Formula & Case & Functional & Remark & Energy of the highest filled state with respect to the polar Pca2_1 phase's, with the anions as the alignment reference [eV] & E_CBM − E_CBM(polar Pca21 phase), aligned at the anions [eV] \\
\hline
(Al, V):HfO₂, antipolar orthorhombic Pbca, Al/(all cations) = 6.25%, V/(all cations) = 6.25% & zero stress, one Hf₂₈Al₂V₂O₆₄ special quasirandom structure (SQS) & HSE06 on r²SCAN+rVV10 geometries & not checked against measurements & 0.03 & -0.25 \\
antipolar orthorhombic (Pbca) ZrO2 with N on 1.56% of the anion sites and F on 1.56% of the anion sites & stress-free, Zr32O62NF cell & HSE06 on r²SCAN+rVV10 geometries & not checked against measurements & 0.09 & -0.16 \\
Ti-doped m-Hf₀.₇₅Zr₀.₂₅O₂ (P21/c), 6.25 cat% Ti & zero stress, one Hf₂₃Zr₇Ti₂O₆₄ special quasirandom structure (SQS) & HSE06 on r²SCAN+rVV10 geometries & not checked against measurements & 0.04 & 0.00 \\
(Sr, W):ZrO₂, antipolar orthorhombic Pbca, Sr/(all cations) = 3.12%, W/(all cations) = 3.12% & zero stress, one Zr₃₀SrWO₆₄ special quasirandom structure (SQS) & HSE06 on r²SCAN+rVV10 geometries & not checked against measurements & -0.03 & -0.06 \\
antipolar orthorhombic (Pbca) HfO2 with C on 1.56% of the anion sites and compensating vacancies on 1.56% of the O sites & stress-free, Hf32CO62 cell & HSE06 on r²SCAN+rVV10 geometries & not checked against measurements & 0.15 & -0.28 \\
(Si, Sn):HfO₂, antipolar orthorhombic Pbca, Si/(all cations) = 3.12%, Sn/(all cations) = 3.12% & zero stress, one Hf₃₀SiSnO₆₄ special quasirandom structure (SQS) & HSE06 on r²SCAN+rVV10 geometries & not checked against measurements & 0.11 & -0.04 \\
tetragonal (P42/nmc) Hf0.5Zr0.5O2 with Sr on 3.12% of the cation sites and W on 3.12% of the cation sites & stress-free, one quasi-random Hf15Zr15SrWO64 cell & HSE06 on r²SCAN+rVV10 geometries & not checked against measurements & -0.16 & 0.26 \\
antipolar orthorhombic (Pbca) Hf0.5Zr0.5O2 with Al on 3.12% of the cation sites and P on 3.12% of the cation sites & stress-free, one quasi-random Hf15Zr15AlPO64 cell & HSE06 on r²SCAN+rVV10 geometries & not checked against measurements & -0.04 & -0.08 \\